Computed values

With PET-MAD-S 1.6 (machine-learned potential), we obtain for rhombohedral Ni3SnPbS2 (R-3m) a volume of 17 Å³ per atom.

Calculations on monoclinic Mg2CdZnS4 (Cm) with DFT-r2SCAN yield a computed band gap of 2.7 eV.

Calculations on monoclinic ordered Ga0.8Al0.2As (Cm) with GFN1-xTB (tight binding) yield a shear modulus (Hill average) of 28.90 GPa and a Young's modulus (Hill average) of 73.94 GPa.

Calculations on trigonal Hg3STe2 (P-3m1) with MACE-MPA-0 (machine-learned potential) (remark: without LO-TO splitting) yield a highest zone-center phonon of 142 cm⁻¹.